1. ZnCd3MgTe5 [R3m], (11-20) slab, film thickness 4.5 Å: PBEsol surface energy 0.25 J/m²
2. Ti2LaNaO6 [I-42m], (1 0 0) slab, film thickness 8.2 Å: PBEsol+U (remark: doubtful: it includes the strain energy of another functional's geometry) surface energy 1.28 J/m²
3. ordered Mg0.75Zn0.25O [R-3m], (11-20) slab, film thickness 7.5 Å: rigid-ion Morse (force field) surface energy 2.00 J/m²
4. ordered In0.8Al0.2P [R3m], (11-20) slab, film thickness 8.2 Å: PET-MAD-S 1.6 (machine-learned potential) surface energy 0.73 J/m²
5. zinc-blende CdO, (1 1 0) slab, film thickness 9.0 Å: LDA (remark: doubtful: it includes the strain energy of another functional's geometry) surface energy 1.11 J/m²; vs experiment: CdO (Fm-3m): mean surface energy 0.5 J/m² (rough surface enthalpy from heat of dissolution of powder, heat of solution calorimetry)
6. anti-NiAs-type RhB, (10-10) slab, film thickness 11.6 Å: r²SCAN (remark: doubtful: it includes the strain energy of another functional's geometry) surface energy 2.46 J/m²
7. ordered Ta0.5Nb0.5C [P-6m2], (11-20) slab, film thickness 4.5 Å: PBE (remark: doubtful: it includes the strain energy of another functional's geometry) surface energy 2.57 J/m²
8. PdPtSi2 [Pmc21], (0 1 0) slab, film thickness 12.2 Å: LDA (remark: doubtful: it includes the strain energy of another functional's geometry) surface energy 2.49 J/m²
9. ordered Mg0.5Hg0.5Se [P3m1], (11-20) slab, film thickness 6.4 Å: MACE-MPA-0 (machine-learned potential) surface energy 0.28 J/m²
10. NiYSi3 [Cmmm], (1 0 0) slab, film thickness 7.8 Å: PBEsol surface energy 1.70 J/m²
11. IrO2 [Pa-3], (0 0 1) slab, film thickness 9.7 Å: revPBE (remark: doubtful: it includes the strain energy of another functional's geometry) surface energy 1.47 J/m²
12. rock-salt RbCl [Fm-3m], (0 0 1) slab, film thickness 19.6 Å: PBE+D3 (remark: doubtful: it includes the strain energy of another functional's geometry) surface energy 0.20 J/m²
13. auricupride (AuCu3), (1 1 1) slab, film thickness 8.6 Å: optB86b-vdW (remark: doubtful: it includes the strain energy of another functional's geometry) surface energy 1.41 J/m²
14. PtNi2 [P21/m], (010) surface, 4.0 Å film: PBE surface energy 2.07 J/m²
15. CuH [P63mc], (10-10) surface, 7.3 Å film: PBEsol surface energy 0.56 J/m²
16. Pd2Co3 [I4/mmm], (1 1 0) slab, film thickness 5.5 Å: MACE-MPA-0 (machine-learned potential) surface energy 1.84 J/m²